Simulation summary

According to rev-vdW-DF2//r2SCAN+rVV10, HexSH adsorbed on Si0.5Ge0.5(100)-(2×1), with one H on each dimer atom (coverage 0.82 per nm², intact) (remark: not checked against measurements; one random arrangement of the alloy) has an energy of adsorption, negative when adsorption is favorable of -0.50 eV. According to RPBE//rev-vdW-DF2, RuCl4 adsorbed on Al-terminated RuAl(100) (remark: the same calculation in rev-vdW-DF2 missed its lab check) has an E_ad (negative = bound) of -5.50 eV and a formation energy relative to Ru(s), HCl(g) and H₂(g) of -3.77 eV. At the rev-vdW-DF2//r2SCAN+rVV10 level, AlCl₃ on H-terminated Si(110), all top-layer Si dangling bonds capped by H (molecularly adsorbed at 0.80 per nm²) (remark: not checked against measurements; counts from the monomer, though the vapour can be largely dimers) shows an energy of adsorption, negative when adsorption is favorable of -0.63 eV. At the vdW-DF2 level, adsorbed C₂H₂ on bare Rh(111) (molecularly adsorbed at 1.01 per nm²) (remark: the same calculation in r2SCAN+rVV10 missed its lab check) shows an energy of adsorption, negative when adsorption is favorable of -1.71 eV. According to r2SCAN+rVV10, WF₆ on the bare p(2×2)-reconstructed Ge(100) surface with buckled dimers (molecularly adsorbed at 0.78 per nm²) (remark: this method missed its lab check; partly dissociated, with a bond stretched by over 18%) has an energy of adsorption, negative when adsorption is favorable of -0.72 eV. According to rev-vdW-DF2, AlCl₂F adsorbed on the Al/Ir termination of IrAl(110) (remark: this method missed its lab check) has an E_ad (negative = bound) of -2.21 eV and a ΔE_form (ref. Al(s), HCl(g), HF(g), H₂(g)) of -5.46 eV. According to rev-vdW-DF2, Ti(OiPr)4 adsorbed on bare Ir(111) (molecularly adsorbed at 0.63 per nm²) (remark: the same calculation in r2SCAN+rVV10 missed its lab check) has an energy of adsorption, negative when adsorption is favorable of -2.06 eV. At the r2SCAN+rVV10 level, SnI₄ adsorbate on a hydroxylated α-Al₂O₃(0001) surface with a bridging OH coverage of 15.3 per nm² (molecularly adsorbed at 0.73 per nm²) (remark: not checked against measurements) shows an energy of adsorption, negative when adsorption is favorable of -0.68 eV. According to ωB97M-V//r2SCAN+rVV10, acetylacetone (enol) adsorbed on amorphous Si3N4 with 4.3 NH2 and 4.3 NH per nm² (molecularly adsorbed at 0.86 per nm²) (remark: not checked against measurements; one small patch, and a learned potential made the glass; the surface is metastable, as it has a lower form) has an energy of adsorption, negative when adsorption is favorable of -0.75 eV. At the RPA@PBEsol//r2SCAN+rVV10 level, EtSH adsorbed on amorphous HfO2 with 6.7 OH per nm² (molecularly adsorbed at 0.84 per nm²) (remark: not checked against measurements; one small patch, and a learned potential made the glass) shows an energy of adsorption, negative when adsorption is favorable of -0.74 eV. At the ωB97M-V//r2SCAN+rVV10 level, pyridine adsorbed on hydroxylated anatase TiO2(001), with 4.7 terminal OH per nm² (molecularly adsorbed at 0.78 per nm²) (remark: not checked against measurements; the real surface's reconstruction is left out) shows an energy of adsorption, negative when adsorption is favorable of -1.06 eV. According to r2SCAN+rVV10, RuO₄ on hydroxylated h-La₂O₃(0001) (10.0 OH/nm²) (molecularly adsorbed at 0.83 per nm²) (remark: not checked against measurements; one of several forms of this termination; the surface is metastable, as it has a lower form) has an energy of adsorption, negative when adsorption is favorable of -1.32 eV. At the r2SCAN+rVV10 level, trimethyl(pyrrolidino)silane adsorbed on amorphous Si2N2O with 1.7 NH2, 3.4 OH and 3.4 NH per nm² (molecularly adsorbed at 0.85 per nm²) (remark: not checked against measurements; one small patch, and a learned potential made the glass; the surface is metastable, as it has a lower form) shows an energy of adsorption, negative when adsorption is favorable of -0.90 eV. According to ωB97M-V//r2SCAN+rVV10, atomic F adsorbed on a-InGaZnO₄ with 6.9 OH nm⁻² (surface coverage 0.86 /nm²) (remark: not checked against measurements; one small patch, and a learned potential made the glass; the surface is metastable, as it has a lower form) has an energy of adsorption, negative when adsorption is favorable of -1.89 eV and an adsorption energy relative to ½ F₂ of -1.07 eV. According to rev-vdW-DF2, C₂H₆ on Mo(111) (remark: this method missed its lab check) has an E_ad (negative = bound) of -0.30 eV and a ΔE_f [CH₄(g)/H₂(g) reference] of 0.41 eV. According to RPBE-D3//r2SCAN+rVV10, Me2S2 adsorbed on α-cristobalite SiO2(101) with 4.9 single silanols per nm² (molecularly adsorbed at 0.61 per nm²) (remark: the same calculation in r2SCAN+rVV10 missed its lab check) has an energy of adsorption, negative when adsorption is favorable of -0.52 eV. At the optB88-vdW//rev-vdW-DF2 level, TiI3 adsorbed on Si-terminated C49-TiSi2(021) (axes a < c < b) (remark: the same calculation in rev-vdW-DF2 missed its lab check) shows an E_ad (negative = bound) of -2.88 eV and a formation energy relative to Ti(s), HI(g) and H₂(g) of -5.51 eV. According to r2SCAN+rVV10, SiCl₄ on AlN(101̄0) capped by one F per surface Al and one H per surface N (molecularly adsorbed at 1.08 per nm²) (remark: not checked against measurements) has an energy of adsorption, negative when adsorption is favorable of -0.47 eV. According to r2SCAN+rVV10//rev-vdW-DF2, Cl adsorbed on the Ni/Si-terminated NiSi(111) surface with 13.0 preadsorbed Si atoms per nm² (slab area 1.16 × 10⁻¹⁴ cm² per cell) (remark: the same calculation in rev-vdW-DF2 missed its lab check on clean surfaces) has an E_ad (negative = bound) of -3.67 eV and a ΔE_ads relative to the clean surface (positive = weaker adsorption) of 0.31 eV. At the r2SCAN+rVV10//rev-vdW-DF2 level, Al(CH₃)ClF adsorbed on the Al/Rh termination of RhAl(110) (remark: the same calculation in rev-vdW-DF2 missed its lab check; some starts fell apart, so it may be short-lived) shows an E_ad (negative = bound) of -2.15 eV and an E_form (ref. Al(s), CH₄(g), HCl(g), HF(g), H₂(g)) of -3.94 eV. At the rev-vdW-DF2 level, CH₃ on Ru(101̄5) (remark: this method missed its lab check) shows an E_ad (negative = bound) of -2.63 eV and a ΔE_f [CH₄(g)/H₂(g) reference] of -0.17 eV. According to r2SCAN+rVV10//rev-vdW-DF2, SiF₂I₂ on Ni-terminated δ-Ni₂Si(100), axes b < a < c (remark: the same calculation in rev-vdW-DF2 missed its lab check) has an E_ad (negative = bound) of -1.64 eV and an E_form using HF, SiH₄, HI and H₂ gases as references of -5.63 eV. According to rev-vdW-DF2, CH3CH(CH3)CH3 adsorbed on Hf/N-terminated HfN(100) (remark: this method missed its lab check; the program warned about an electronic state) has an E_ad (negative = bound) of -0.43 eV and a ΔE_f [CH₄(g)/H₂(g) reference] of 1.46 eV. According to RPBE, atomic H adsorbed on Cu(100), with half a layer of Cl in fourfold hollows (c(2×2)) (surface coverage 0.99 /nm²) (remark: not checked against measurements) has an energy of adsorption, negative when adsorption is favorable of -2.05 eV and an adsorption energy relative to ½ H₂ of 0.24 eV. According to rev-vdW-DF2//r2SCAN+rVV10, EtI adsorbed on hydroxylated monoclinic ZrO2(-111), with 4.5 bridging OH per nm² (coverage 0.75 per nm², intact) (remark: not checked against measurements) has an energy of adsorption, negative when adsorption is favorable of -0.63 eV. At the r2SCAN+rVV10//rev-vdW-DF2 level, CH3 adsorbed on Mo/N-terminated β-Mo2N(001) (remark: the same calculation in rev-vdW-DF2 missed its lab check) shows an E_ad (negative = bound) of -2.20 eV and a ΔE_f [CH₄(g)/H₂(g) reference] of 0.15 eV. At the rev-vdW-DF2//r2SCAN+rVV10 level, HfCp(NMe2)3 adsorbed on hydroxylated rutile SnO2(110), with 4.7 terminal OH and 4.7 bridging OH per nm² (molecularly adsorbed at 0.78 per nm²) (remark: not checked against measurements; the gap nearly closes, so it's sensitive to the cell and method; depends on the slab's thickness; at best metastable, as a reacted form is lower in r2SCAN+rVV10) shows an energy of adsorption, negative when adsorption is favorable of -0.83 eV. According to r2SCAN+rVV10//rev-vdW-DF2, SiHF3 adsorbed on Co/Si-terminated CoSi(100) (remark: the same calculation in rev-vdW-DF2 missed its lab check; the slab's lower magnetic state isn't used) has an E_ad (negative = bound) of -1.43 eV and a formation energy w.r.t. HF(g) + SiH₄(g) + H₂(g) of -5.59 eV. According to rev-vdW-DF2//r2SCAN+rVV10, O₃ on the bare GaN(101̄0) surface (molecularly adsorbed at 1.01 per nm²) (remark: not checked against measurements; at best metastable, as a reacted form is lower in r2SCAN+rVV10) has an energy of adsorption, negative when adsorption is favorable of -2.35 eV. At the optB88-vdW//rev-vdW-DF2 level, NbCp(CO)4 adsorbed on Si-terminated NbSi2(10-12) precovered with 15.6 Nb per nm² (slab area 2.05 × 10⁻¹⁴ cm² per cell) (remark: the same calculation in rev-vdW-DF2 missed its lab check on clean surfaces; the surface itself rearranges; it may split as it lands) shows an E_ad (negative = bound) of -8.82 eV. At the rev-vdW-DF2 level, WOCl₄/t-WSi₂(112) (Si-terminated) (remark: this method missed its lab check; some starts fell apart, so it may be short-lived) shows an E_ad (negative = bound) of -2.32 eV and a ΔE_form (ref. W(s), HCl(g), H₂O(g), H₂(g)) of -3.65 eV. According to optB88-vdW//rev-vdW-DF2, tmeda adsorbed on Ni(111) (tmeda: tetramethylethylenediamine) (remark: the same calculation in rev-vdW-DF2 missed its lab check) has an E_ad (negative = bound) of -1.74 eV and a formation energy w.r.t. CH₄(g) + NH₃(g) + H₂(g) of 3.97 eV.